{"formula": "CH3NH2(ads) → CH2NH2(ads) + H(ads) on Al-terminated D023-ZrAl3(110)", "xc": "optB88-vdW//rev-vdW-DF2", "remark": "the same calculation in rev-vdW-DF2 missed its lab check", "energy barrier for the surface reaction from the adsorbed initial state [eV]": 1.60, "transition-state level on the energy profile, with the gas-phase reactant as zero [eV]": 0.44}
{"formula": "reaction Ni(EtCp)2* → Ni(cyclo[C(CHCH3)CHCHCHCH])(EtCp)* + H* on Ni/Si-terminated NiSi(010) (axes b < a < c)", "xc": "RPBE//rev-vdW-DF2", "remark": "may include a sideways shift of the top layer, which this method favours", "energy barrier for the surface reaction from the adsorbed initial state [eV]": 0.87, "transition-state level on the energy profile, with the gas-phase reactant as zero [eV]": 0.15}
{"formula": "reaction Ru(CH2CHCHCH2)(PhEt)* → Ru(cyclo[C(CHCH3)CHCHCHCHCH])(CH2CHCHCH2)* + H* on Ru(0001) precovered with 5.0 O per nm²", "case": "1.59 nm² cell, PhEt: ethylbenzene", "xc": "RPBE//rev-vdW-DF2", "remark": "a pose with a barely broken bond is lower; an adsorbed state may be short-lived; the reactant is unbound in this method, so this means little", "energy barrier for the surface reaction from the adsorbed initial state [eV]": 0.37}
{"formula": "reaction AlCl* → Al* + Cl* on Al/Rh-terminated RhAl(110) precovered with 5.9 Cl per nm²", "case": "surface cell area 1.01 nm²", "xc": "RPBE//rev-vdW-DF2", "remark": "an adsorbed state may be short-lived; only an estimate, as no saddle converged; the top lies below the separated reactants or products", "energy barrier for the surface reaction from the adsorbed initial state [eV]": 1.76, "Ea,rev (from separately adsorbed products) [eV]": -0.01}